Calculated properties

Crystal & Space group & Functional & Electronic DOS in a window of about ±0.4 eV centered on the Fermi energy [states/eV per atom] & Spin polarisation of the electronic states near the Fermi level [%] & Largest single-site spin moment (m$_{max}$) [μ_B] \\
\hline
MnLa$_{3}$N & P4/mmm & DFT-r2SCAN & 0.829 & -11.60 & 4.475 \\